Computed values

CaZn2WN4 [Pmn2_1, No. 31] (at T = 600 K) was studied in r2SCAN meta-GGA, where its frequency below which heat is carried (50%) equals 55 cm-1 and its frequency below which heat is carried (90%) equals 130 cm-1.
SrSi7P10 [P1, No. 1] was studied in r2SCAN meta-GGA (remark: signs depend on the cell's orientation), where its second-harmonic coefficient (d11) equals -86.6 pm/V, its second-harmonic coefficient (d23) equals -78.8 pm/V, its second-harmonic coefficient (d31) equals 58.3 pm/V, its second-harmonic coefficient (d32) equals 46.0 pm/V, its second-harmonic coefficient (d12) equals 44.0 pm/V and its second-harmonic coefficient (d33) equals -40.4 pm/V.
Within r2SCAN meta-GGA, pyrite-type RhS2 is found to have a mean on site force constant (Rh) of 135 N/m and a mean on site force constant (S) of 140 N/m.
HfTeSe [C2/m, No. 12] (at T = 300 K) was studied in r2SCAN+rVV10, where its cubic forces at classical thermal displacements percent of harmonic equals 17, its four phonon percent of heat carrying phonons scattering equals 5 and its tunnelling percent of conductivity equals 1.
PdS2O6F2 [P-3, No. 147] was studied in r2SCAN+rVV10 (remark: without LO-TO splitting), where its highest zone-center phonon frequency equals 1219 cm⁻¹.
Within r2SCAN meta-GGA, Ge(PO4)F [Pnma] (at 300 K) is found to have a lattice thermal conductivity of 8.8 W/(m K), an isotopically pure lattice thermal conductivity of 8.9 W/(m K), a lattice thermal conductivity in 100 nm grains of 6.0 W/(m K), a lattice thermal diffusivity of 3.6 mm²/s, an isochoric heat capacity of 2.47 MJ/(m³ K) and a heat capacity weighted anharmonic linewidth percent of frequency of 1.7.
RbNdSe2 [R-3m, No. 166] was studied in r2SCAN+rVV10, where its rms displacement at 298 K (Rb, c) equals 0.116 Å, its rms displacement at 298 K (Rb, perpendicular to c) equals 0.136 Å, its rms displacement at 298 K (Nd, c) equals 0.106 Å, its rms displacement at 298 K (Nd, perpendicular to c) equals 0.090 Å, its rms displacement at 298 K (Se, c) equals 0.101 Å and its rms displacement at 298 K (Se, perpendicular to c) equals 0.100 Å.
LaBiCu2O2S2 [P4mm, No. 99] was studied in r2SCAN meta-GGA, where its largest Pockels coefficient equals 20.3 pm/V, its largest n3r equals 498 pm/V and its largest n3r over the permittivity along the field equals 12.4 pm/V.
Within PBEsol with spin–orbit coupling, BaCa2Ag2Sn2 [R-3m, No. 166] is found to have a phonon energy below which half of the resistivity at 77 K lies of 8.9 meV.
NaAlGe [P4/nmm, No. 129] was studied in r2SCAN meta-GGA, where its mean phonon frequency equals 180 cm-1, its Debye temperature of the mean phonon frequency equals 345 K, its widest phonon gap equals 16 cm-1, its zero point energy equals 33.4 meV/atom and its isochoric specific heat at 298 K equals 0.568 J/(g K).
Within r2SCAN with spin–orbit coupling, conduction electrons in WO3 [Cmcm, No. 63] is found to have a Seebeck coefficient at 600 K (doping 1e+18 per cm³) of -590 μV/K, a Seebeck coefficient at 600 K (doping 1e+19 per cm³) of -396 μV/K, a Seebeck coefficient at 600 K (doping 1e+20 per cm³) of -228 μV/K and a Seebeck coefficient at 600 K (doping 1e+21 per cm³) of -80 μV/K.
Within r2SCAN+rVV10 and r2SCAN, Ag2BeSnSe4 [I-4] is found to have an elastic constant (C16) of -0.6 GPa.